Task: estimate the r²SCAN+D3(BJ) result for orthorhombic YTeBr (#59) (biaxial ε∥ = -1%, (001) plane).
Answer: mean atomic volume 34 Å3/atom

Q: What does LDA give for hexagonal Zr₃Lu (#187)?
A: The formation energy from the elements is 0.0 eV/atom.

Q: What does HSE06 give for tetragonal Pt₂HfSi₂ (#139) (remark: without LO-TO splitting)?
A: The highest Γ-point phonon frequency is 559 cm^-1.

Task: estimate the r2SCAN result for ReSSe (P3m1).
Answer: DOS within ~0.4 eV of EF 0.843 states/eV per atom

Q: What does SG4 give for cubic RhRuTa₂ (#225)?
A: The formation energy from the elements is -0.2 eV/atom.

Q: What does PET-MAD-S 1.6+D3(BJ) (machine-learned potential) give for tetragonal B₅N₄P (#82)?
A: The arithmetic mean of the Voigt and Reuss shear moduli is 302.3 GPa, the Young's modulus E in the Hill approximation is 673.9 GPa, the elastic tensor component C11 is 658.5 GPa, the elastic tensor component C12 is 84.98 GPa, the elastic tensor component C13 is 130.3 GPa and the elastic tensor component C33 is 615.0 GPa.

Q: What does r2SCAN give for tetragonal Zn₂AgAu₃ (#123)?
A: The mean atomic volume is 16 Å3/atom.

Task: estimate the PBEsol result for tetragonal VLaNaO₄ (#129) (remark: not the ground state).
Answer: elastic tensor component C13 96.53 GPa, elastic tensor component C33 150.2 GPa, elastic tensor component C44 48.98 GPa, maximum local spin moment 0.524 μB, ν_VRH 0.323 and longitudinal sound speed in the polycrystalline material 6.002 km/s

Task: estimate the LDA result for orthorhombic AgYCaTe₃ (#63).
Answer: CBM effective mass 0.67 m0

Q: What does r2SCAN give for InGaP2 (Cmmm)?
A: The static relative permittivity is 11.

Q: What does r2SCAN give for orthorhombic AlV₃ (#65)?
A: The room-temperature resistivity is 46 μΩ·cm.

Task: estimate the LDA result for A15 PtTa₃.
Answer: DOS within ~0.2 eV of EF 1.206 states/eV per atom, arithmetic mean of the Voigt and Reuss shear moduli 103.7 GPa, Young's modulus E in the Hill approximation 273.7 GPa, elastic tensor component C11 478.5 GPa, elastic tensor component C12 140.8 GPa and elastic tensor component C44 73.99 GPa